DFT results

| Formula | Symmetry | Case | Method | Lowest optical phonon frequency at Γ (imaginary shown as negative) [1/cm] |
|---|---|---|---|---|
| AuSn2Sb | R-3m, #166 | +2% equibiaxial strain in (0001) | r2SCAN | 63.36 |